InGaZnO₄ (amorphous, low density, 5.24 g/cm³), O atom (bonded to 1 Ga and 3 Zn; to 1 Ga and 2 Zn without the defect; 3.22 Å from the defect) at an O vacancy (charge 0; the missing O was bonded to 1 In, 2 Ga and 1 Zn; nearest metals Zn at 1.7 Å, Ga at 1.8 Å, Ga at 1.9 Å, In at 2.5 Å and Zn at 3.7 Å) by DFT (r2SCAN) (remark: not checked against measurements; a learned potential made the glass; with the core hole its sign may differ) → ΔEB(O 1s, initial state) with respect to the pristine-film O average 0.41 eV, O 1s BE shift (initial state only, same atom, defective minus pristine) 0.49 eV